Calculated properties

According to HSE06 hybrid DFT, trigonal Hg₃Zn₃Se₅Te (P3m1, trigonal) has a calculated VBM–CBM gap of 0.56 eV.
At the r2SCAN50 level, Be2SnGePAs3 (P1) (at 1.5 GPa) shows a calculated min. direct gap of 3.528 eV.
According to GFN1-xTB (tight binding), rhombohedral Ge₃SiC₆ (R3m, rhombohedral) has a V/N of 11.4 A^3/atom.
At the HSE06 hybrid DFT level, tetragonal GaAl₄N₂As₃ (I4̄m2, tetragonal) shows a bulk modulus B0 of 106 GPa.
According to vdW-DF2, rhombohedral NaLiSn₂Cl₆ (R3, rhombohedral) has a ΔHf of -1.62 eV/atom.
According to HSE06+D3(BJ), monoclinic Zr₃Se₄Te₂ (C2/m, monoclinic) has a calculated min. direct gap of 0.721 eV.
According to rVV10, triclinic C₁₂H₁₂N₂Te₂ (P1̄, triclinic) ([001] axis strained uniaxially by -1.2%) (remark: doubtful: the cell may not be fully relaxed) has a calculated VBM–CBM gap of 1.11 eV.
According to r2SCAN meta-GGA, MgSn2HgSe4 (P2/m) has a V/N of 24.8 A^3/atom.